Calculated properties

With rev-vdW-DF2, we obtain for NH3 on unpassivated CoSi2(111), Si-Co-Si trilayer-terminated (coverage 0.91 per nm², intact) (remark: not checked against measurements) an adsorption energy (negative if bound) of -0.97 eV.

With DFT (PBEsol), we obtain for tin cluster (n = 2) on a bare GaN(10-10) substrate (lowest form found, unreacted with the surface) (remark: the same calculation in r2SCAN+rVV10 missed its lab check; the program warned about an electronic state) a binding energy per atom against free atoms (positive if bound) of 3.26 eV.

With HSE06 ΔSCF on r2SCAN geometries, we obtain for an In atom (with a share of the trapped electrons; neighbours O at 2.15, 2.16, 2.27, 2.34 and 2.37 Å; nearest metal Ga at 2.60 Å; 2.34 Å from the defect) at an O vacancy holding one H (charge -1; as H on metal; the missing O was bonded to 1 In, 1 Ga and 2 Zn; nearest metals Ga at 1.9 Å, Zn at 2.1 Å, In at 2.3 Å, Ga at 2.4 Å and Zn at 2.5 Å) in amorphous InGaZnO4 generated with a cooling rate of 270 K/ps (remark: not checked against measurements; a learned potential made the glass; metals trap two of the electrons, and in HSE06 such forms are almost never as stable as charge +1; without the cell's charged background, about 0.2 eV higher per unit of positive charge) a core-level In 3d binding-energy shift (relative to its element's mean in the defect-free film) of -0.83 eV.

Calculations on the reaction Si2H6(g) → SiH3* + SiH3* (dissociative adsorption; SiH3 goes to the C atom and SiH3 to the Si atom) at an atom of a step's edge and a top atom bonded to it (bare Si and bare C) on bilayer-stepped 4H-SiC(000-1), otherwise H-saturated (2.62 nm² cell) with r2SCAN+rVV10 yield a zero-point correction to the activation barrier (from the adsorbed state) of -0.02 eV, a zero-point correction to the transition-state energy (relative to the separated reactants) of 0.02 eV and a zero-point correction to the adsorption energy before reaction of 0.03 eV.

Calculations on the transition state of the gas-phase ligand exchange Mo(CH2CHCH2)Cp(CO)2 + AlH3 → MoH(CH2CHCH2)(CO)2 + AlH2Cp (singlet path, step 1 of 2) with ωB97X-D3(BJ) yield a magnitude of the imaginary frequency of 236 cm-1, a Mo-Al distance (additional bond between the two reactants) of 3.09 Å, a Mo-Al Mayer bond order (additional bond between the two reactants) of 0.17 and a total Hirshfeld charge on the first reactant's atoms of 0.20 e.

With PBE0-D3(BJ)//ωB97X-D3(BJ), we obtain for gaseous Si(NMe2)3(NEtMe) (name: tris(dimethylamino)(ethylmethylamino)silane) (remark: not checked against measurements) a vertical ionization energy of 7.21 eV and an adiabatic ionization energy of 7.04 eV.

With PBE0-D3(BJ)//ωB97X-D3(BJ), we obtain for the gas-phase dissociation GeMe2F2 → GeMe2F + F (remark: not checked against measurements) a bond dissociation energy at 0 K of 5.56 eV.

With DD-r2SCAN, we obtain for a Rh(i) center in alpha-alumina [R-3c, rhombohedral] (net spin 1 μB at charge 0 and 0 μB at charge -1) (remark: such values missed their lab check) a relaxation energy (charge 0, from the geometry of charge -1) of 2.21 eV and a relaxation energy (charge -1, from the geometry of charge 0) of 1.97 eV.

With HSE06 on r2SCAN geometries, we obtain for a Zn atom (bonded to 4 O; 2.97 Å from the defect) at an O vacancy holding two H (charge +2; as one H on metal and a hydroxyl; the missing O was bonded to 1 In, 1 Ga and 2 Zn; nearest metals Ga at 1.9 Å, Zn at 2.0 Å, Zn at 2.2 Å, In at 3.1 Å and Ga at 3.5 Å) in amorphous In-Ga-Zn oxide (In:Ga:Zn = 1:3:6) (remark: such values missed their lab check; a learned potential made the glass; the sign means little, as η is near 1) a quadrupole coupling C_Q of ⁶⁷Zn of 27.9 MHz.

With PBE0-D3(BJ) on r2SCAN+rVV10 geometries, we obtain for the reaction Si-O + NH3 → Si-NH2 + H-O of one molecule with one Si-O bond in Si32P4O74 model of phosphosilicate glass with one phosphorus atom per eight silicon atoms (at one 1.63 Å bond picked for a low transition state and for a low product, with the attacked Si bonded to 4 O, and the leaving O to 1 P and 1 Si at an angle of 155° to the bond) (remark: barely checked against measurements; the glass is a bond-switching model; probably about 0.2 eV too low, to judge by coupled cluster on molecules; a higher saddle may lie on the way) a transition-state energy (relative to the free gas and the empty glass) of 0.35 eV and an activation barrier (from the molecule's lowest state beside the bond) of 1.07 eV.

Calculations on the reaction O-H* + AlMe2(OiPr) → O-AlMe2* + iPrOH (AlMe2(OiPr) = isopropoxodimethylaluminium) at a full inhibitor layer of (dimethylamino)trimethylsilane (bound by SiMe3(NMe2) + H* → SiC3H9* + C2H7N; 2.8 per nm²) on amorphous SiO2 film surface with an areal OH density of 4.1/nm² (1.45 nm² cell, gas at 10 Pa) with transition-state theory on rev-vdW-DF2//r2SCAN+rVV10 (remark: not checked against measurements; one patch of a glass that a learned potential made; the slab has a lower form; with estimated vibrations) yield a Arrhenius activation energy of the reaction from the adsorbed state (250 °C) of 0.75 eV, a log10 of the rate constant of the reaction from the adsorbed state in s⁻¹ (250 °C) of 1.8, a log10 of the reverse rate constant in s⁻¹ (250 °C) of 5.8 and a log10 of the reaction probability per collision (250 °C) of -11.9.

With DFT (PBEsol), we obtain for CrB-type calcium monosilicide (remark: not checked against measurements) a product ρλ of resistivity and mean free path (constant mean free path, along a) of 25.0 ×10⁻¹⁶ Ω m², a product ρλ of resistivity and mean free path (constant mean free path, along b) of 40.5 ×10⁻¹⁶ Ω m², a product ρλ of resistivity and mean free path (constant mean free path, along c) of 17.1 ×10⁻¹⁶ Ω m² and a product ρλ of resistivity and mean free path (constant mean free path, averaged over directions) of 24.4 ×10⁻¹⁶ Ω m².